indium gallium oxide (amorphous, 3 In per 1 Ga), In atom (bonded to 6 O; 3.60 Å from the defect) at interstitial H (charge -1; as a hydroxyl; nearest metals In at 2.6 Å, In at 2.8 Å, In at 2.8 Å, In at 2.9 Å and Ga at 3.0 Å); HSE06 on r2SCAN geometries (remark: such values missed their lab check, which had only other elements; a learned potential made the glass; the structure isn't a minimum in HSE06; it may ionize in a larger cell; metals trap two of the electrons, and in HSE06 such forms are almost never as stable as charge +1; includes a lasting rearrangement of the glass); quadrupole coupling C_Q of ¹¹⁵In: -195 MHz
amorphous 4:2:3 indium-gallium-zinc oxide, In atom (neighbours O at 2.02, 2.14, 2.19, 2.26 and 2.29 Å; H at 1.94 Å; nearest metal In at 3.07 Å; 1.94 Å from the defect) at an O vacancy holding two H (charge +2; as one H on metal and a hydroxyl; the missing O was bonded to 3 In and 1 Zn; nearest metals In at 2.0 Å, Zn at 2.1 Å, In at 2.3 Å, In at 2.7 Å and Ga at 3.1 Å); DFT (r2SCAN) (remark: such values missed their lab check, which had only other elements; a learned potential made the glass; the sign means little, as η is near 1); quadrupole coupling C_Q of ¹¹⁵In: 216 MHz; field-gradient asymmetry η: 0.93
amorphous 2:1:1 indium-gallium-zinc oxide, In atom (bonded to 6 O at 2.14 to 2.28 Å), non-defective cell, melt-quench realization 5; r2SCAN with semicore states (remark: such values missed their lab check, which had only other elements; a learned potential made the glass); quadrupole coupling C_Q of ¹¹⁵In: 165 MHz
amorphous InGaZnO4 of low density (5.53 g/cm³), In atom (bonded to 5 O; to 6 O without the defect; 2.49 Å from the defect) at an O vacancy (charge +2; the missing O was bonded to 3 In and 1 Ga; nearest metals In at 1.7 Å, Ga at 2.5 Å, In at 2.5 Å, In at 2.6 Å and Zn at 3.0 Å); DFT (r2SCAN) (remark: such values missed their lab check, which had only other elements; a learned potential made the glass; includes a lasting rearrangement of the glass); quadrupole coupling C_Q of ¹¹⁵In: -252 MHz; field-gradient asymmetry η: 0.51
amorphous In-Ga-Zn oxide (In:Ga:Zn = 2:1:3), In atom (bonded to 5 O; 3.56 Å from the defect) at an O vacancy holding two H (charge +2; as one H on metal and a hydroxyl; the missing O was bonded to 1 In and 3 Zn; nearest metals Zn at 1.7 Å, Zn at 2.2 Å, Zn at 2.2 Å, In at 2.5 Å and Zn at 3.0 Å); DFT (r2SCAN) (remark: such values missed their lab check, which had only other elements; a learned potential made the glass); quadrupole coupling C_Q of ¹¹⁵In: 178 MHz; field-gradient asymmetry η: 0.57
amorphous In-Ga-Zn oxide (In:Ga:Zn = 2:1:2), In atom (bonded to 5 O; to 6 O without the defect; 2.37 Å from the defect) at an O vacancy holding one H (charge +1; as H on metal; the missing O was bonded to 3 In and 1 Ga; nearest metals Ga at 1.9 Å, In at 2.2 Å, In at 2.4 Å, In at 2.5 Å and Ga at 3.4 Å); DFT (r2SCAN) (remark: such values missed their lab check, which had only other elements; a learned potential made the glass; the sign means little, as η is near 1); quadrupole coupling C_Q of ¹¹⁵In: 121 MHz; field-gradient asymmetry η: 0.97
amorphous 3:1:1 indium-gallium-zinc oxide, In atom (bonded to 6 O at 2.07 to 2.36 Å), non-defective cell, melt-quench realization 2; HSE06 on r2SCAN geometries (remark: such values missed their lab check, which had only other elements; a learned potential made the glass); quadrupole coupling C_Q of ¹¹⁵In: 217 MHz
amorphous In-Ga-Zn oxide (In:Ga:Zn = 3:1:2), In atom (bonded to 5 O; 2.81 Å from the defect) at interstitial H (charge -1; as H on metal; nearest metals In at 1.8 Å, Zn at 1.8 Å, In at 2.8 Å, Zn at 2.8 Å and Zn at 3.0 Å); HSE06 on r2SCAN geometries (remark: such values missed their lab check, which had only other elements; a learned potential made the glass; usually not the lowest form at this charge; includes a lasting rearrangement of the glass); quadrupole coupling C_Q of ¹¹⁵In: -288 MHz